Within DFT (PBE), Pt2GeSi (P21/m) is found to have a mean distance from the Pt site to its 10 nearest neighbours of 2.741 Å.